First-principles data

When substitutional F on the O site (site 2 of 2) in a sheet of ScOI (site fraction 1/8) is calculated with r2SCAN+D3(BJ)-ATM (remark: doubtful: the moment doesn't fit the electron count, so bands are partly filled on this k-mesh), the net spin magnetic moment per cell is 0.778 μ_B and the largest on-site spin moment is 0.139 μ_B. We ran HSE06 on Tl5AgO2S [P4/mmm] and found that its calculated bandgap energy is 0.00 eV.